Computed values

## Ta4Mo2Re2O23 (space group R32)
r²SCAN+rVV10 results
computed band gap: 2.0 eV

## Be₂BPN₄ (space group #82)
r²SCANh results
formation energy from the elements: -1.2 eV atom⁻¹